## the reaction COOH* → COH* + O* on Mo(110)
optB88-vdW//rev-vdW-DF2 results
remark: not checked against measurements
reaction energy with each species adsorbed separately: -1.50 eV

## bare Ru(0001) surface, reaction [C2H5O]* + Ru(PhEt)(Et-chd) → [C2H5O]Ru(PhEt)* + Et-chd (Ru(PhEt)(Et-chd) = (1-ethyl-1,4-cyclohexadiene)(ethylbenzene)ruthenium) at a full inhibitor layer of ethanol (bound by EtOH → C2H5O* + ½ H2; 5.7 per nm²), supercell area of 1.57 nm²
optB88-vdW//r2SCAN+rVV10 results
remark: not checked against measurements
overall reaction energy, separated reactants to separated products: 2.50 eV